First-principles data

AgPd3Ti2 (P4/mmm, No. 123) was studied in DFT (PBEsol), where its cell volume per atom equals 15.2 Å3/atom.
Within DFT (PBEsol), AlBNSb (P3m1, No. 156) is found to have a cell volume per atom of 14.4 Å3/atom.